Simulation summary

Formula  Space group  System  Method  Remark  Electron band mass [m_e]
In2Al5As4P3  R3m  -  PBEsol  -  0.35
As2O3  R3m  -  GLLB-SC  -  0.45
GeSi₅  P2/c  +3% biaxial strain in the (001) plane, other dimensions held  HSE06  -  0.28
r-boron nitride  -  +1.5% shear strain between [1-100] and [11-20]  GFN1-xTB (tight binding)  doubtful  1.10
C₄H₈N₂O₄  C2/m  +1.2% shear strain between [100] and [010]  OFR2  doubtful  1.83
KCsS  Pnma  -  PBEsol  -  0.29
δ-vanadyl phosphate  -  +2% uniaxial strain along [001], other dimensions held  r2SCAN  -  2.92
PbMnZnF6  P312  -  PBEsol  -  0.59
C₄Cl₄S₃  P1̄  -  LDA  -  2.00
C₂H₄N₂NiSe₄  P2₁/c  -  LDA+U  -  2.31
W₂HfS₈  P3̄m1  -  vdW-DF2  -  0.83
Li7TaO6  R3  +3% shear strain between [11-20] and [1-100]  vdW-DF-C09  doubtful  2.56